Computed values

Q: What does r²SCAN give for N at the Σ3 (111)[1-10] symmetric tilt grain boundary in bcc Ta (most stable interstitial site, one solute atom per 0.76 nm²) (remark: this method missed its lab check)?
A: The impurity segregation energy, bulk Ta interstitial site as zero (negative = exothermic segregation) is -0.67 eV.